DFT results

titanium incorporated at one Si lattice site 3.1 Å beneath the Si-terminated (111) surface of TiSi2 (C54), cell edges a₀ < b₀ < c₀ by r²SCAN+rVV10 on rescaled rev-vdW-DF2 geometries (remark: the same calculation in rev-vdW-DF2 missed its lab check on pure metals; the clean surface is partly reconstructed) -> ΔE_sub (Ti from Ti(s), Si to Si(s)) 0.22 eV, segregation energy E_seg with respect to the same type of site at a depth of 4.4 Å (negative if this site is favoured) -0.53 eV
otherwise H-covered 4H-SiC(0001), reaction H(g) + F* → HF(g) (abstraction by a radical) at a surface Si atom, a neighbouring Si bears H, 0.98 nm² cell by RPBE//r²SCAN+rVV10 (remark: r2SCAN+rVV10 missed its lab check on barriers; its electronic state is in doubt) -> activation barrier from the adsorbed state 1.25 eV, ETS relative to separated reactants 1.31 eV, Ea,rev (from adsorbed products) 1.02 eV, energetic span δE, max(Ej − Ei) with state j after state i, desorption included 1.31 eV